When the reaction Ru(C2H5)Cp(CO)2* + H* → RuCp(CO)2* + C2H6* on Ru(0001) is calculated with rev-vdW-DF2, the Ru-C bond length in the transition state (breaking bond) is 2.32 angstrom, the TS C···H distance (bond formation) is 1.64 angstrom, the absolute value of the transition-state imaginary frequency, frozen slab is 573 cm-1, the net atomic Bader charges summed over the adsorbate in the transition state is -0.72 e and the ZPE difference between transition state and initial state is -0.05 eV.